AlNaH2 (No. 6) by r2SCAN shifted to the HSE06 gap → n at 589 nm 3.56
Ca5P3O12F (No. 176), absolute temperature 300 K by r2SCAN meta-GGA → median phonon mean free path for heat conduction 6.1 nm, thermal-conductivity-weighted median phonon lifetime 1.6 ps
Pd3Au2Sb2 (C2/m), 197Au Mössbauer spectrum by r2SCAN meta-GGA → quadrupole splitting ΔEQ of Au -0.96 mm/s, electric field gradient Vzz at Au -8.68 ×10²¹ V/m², (Vxx − Vyy)/Vzz at the Au site 0.53
AgPdMoO5 (C2/c) by HSE06 hybrid DFT → largest absolute integrated magnetization in any O atomic sphere 0.55 Bohr magnetons, largest absolute integrated magnetization in any Pd atomic sphere 0.29 Bohr magnetons, largest absolute integrated magnetization in any Ag atomic sphere 0.23 Bohr magnetons
anti-Ruddlesden-Popper Sr4Sb2O (No. 139) by HSE06 + SOC → S (undoped, τ ∝ 1/DOS, 600 K) -875 μV/K
Ir2NiMo (No. 59) by r2SCAN meta-GGA → electric field gradient Vzz at Ir -8.51 ×10²¹ V/m², (Vxx − Vyy)/Vzz at the Ir site 0.56, magnitude of e²qQ/h at the Ir site 168 MHz, highest ν_NQR(Ir) 88.3 MHz
Sr7GeN6 (No. 60), S incorporated on the N sublattice, 8d (0.17, 0.09, 1.0), μi fixed by the compound's decomposition products by r2SCAN with HSE06 band edges (remark: further charges may be stable) → E_f(q = +1, EF = E_VBM) -0.56 eV
AuLaBaS3 (No. 63) by r2SCAN+rVV10 → (Vxx − Vyy)/Vzz at the La site 0.02
Hg3Te2Br2 (No. 199) by r2SCAN+rVV10 → electric field gradient Vzz at Hg -49.4 ×10²¹ V/m², (Vxx − Vyy)/Vzz at the Hg site 0.23, magnitude of e²qQ/h at the Hg site 462 MHz, highest ν_NQR(Hg) 233 MHz
IrCsHF6 (No. 1) by r2SCAN meta-GGA → magnitude of e²qQ/h at the Ir site 592 MHz, highest ν_NQR(Ir) 319 MHz
Bi6GeTe10 (No. 166) by r2SCAN + SOC (remark: The undoped crystal's own electrons and holes change the coefficient by 10 μV/K or more up to 10¹⁹ per cm³ at 300 K, up to 10²⁰ at 600 K and up to 10²⁰ at 900 K, and the second set's often at heavier doping and lower temperature too. Those values, of which some even have their sign reversed, hang on the gap, and on giving electrons and holes the same relaxation time. r2SCAN usually makes a gap too narrow. HSE06 gives these bands a gap of 0.02 eV) → undoped electrical conductivity over relaxation time along the c axis at 300 K 0.052 ×10¹⁸ per Ω m s, undoped electrical conductivity over relaxation time along the c axis at 600 K 0.42 ×10¹⁸ per Ω m s
Ga3Ir2NiZr3 (No. 189), 193Ir Mössbauer resonance by r2SCAN meta-GGA → quadrupole splitting ΔEQ of Ir 6.67 mm/s, electric field gradient Vzz at Ir 43.2 ×10²¹ V/m², (Vxx − Vyy)/Vzz at the Ir site 0.00
Al2Au6Cr (No. 69) by r2SCAN + SOC → local orbital moment on Cr for spin quantisation along the c axis -0.031 Bohr magnetons, orbital magnetic moment of chromium with spins along the b axis -0.014 Bohr magnetons
CuRhO2(10-14) on a CdTe(110) substrate by r2SCAN+rVV10 → work of interfacial separation 0.99 J m-2, interface dipole potential step ΔV 0.39 eV
Hg3AsSe4Br (No. 186) by r2SCAN+rVV10 → electric field gradient Vzz at Hg 37.7 ×10²¹ V/m², (Vxx − Vyy)/Vzz at the Hg site 0.34, magnitude of e²qQ/h at the Hg site 353 MHz, highest ν_NQR(Hg) 180 MHz
La2O2S(0001) on PbTe(111) by r2SCAN+rVV10 with HSE06 band edges (remark: this method missed its lab check) → conduction band offset of La2O2S with respect to PbTe 2.06 eV
GaFeLi2O4 (No. 10) by r2SCAN + SOC → orbital magnetic moment of iron with spins along the b axis 0.015 Bohr magnetons, μ_orb of Fe (spins ∥ [−0.10 0 1]) 0.016 Bohr magnetons
GaCo3Mo2 (No. 194) by r2SCAN + SOC → local orbital moment on Mo for spin quantisation along the c axis 0.010 Bohr magnetons, local orbital moment on Ga for spin quantisation along the c axis 0.001 Bohr magnetons, orbital contribution to the Mo magnetic moment with spins oriented along the a axis 0.000 Bohr magnetons, orbital contribution to the Ga magnetic moment with spins oriented along the a axis -0.003 Bohr magnetons
W2InAgO8 (No. 13), In-on-W antisite defect, at the defect's most favorable μ limit by r2SCAN with HSE06 band edges (remark: further charges may be stable) → defect formation enthalpy with the Fermi energy at midgap 2.62 eV
GaInTeO6 (No. 163), hole carriers by r2SCAN + SOC (remark: The holes are so heavy that they may hop rather than move in bands, which the calculation assumes) → maximum power factor divided by relaxation time at 900 K 35 ×10¹⁰ W/(m K² s)
MgIrZn (Imma) by r2SCAN meta-GGA → magnitude of e²qQ/h at the Ir site 773 MHz, highest ν_NQR(Ir) 392 MHz
Ir2Ni5Cr2 (No. 2) by r2SCAN meta-GGA → electric field gradient Vzz at Ir 7.07 ×10²¹ V/m², (Vxx − Vyy)/Vzz at the Ir site 0.56
CsV4S8 (C2) by r2SCAN meta-GGA → net magnetic moment μ 0.38 μB per atom
PtMoZrHf (No. 99) by r2SCAN meta-GGA → electric field gradient Vzz at Hf 7.58 ×10²¹ V/m², magnitude of e²qQ/h at the Hf site 617 MHz, highest ν_NQR(Hf) 132 MHz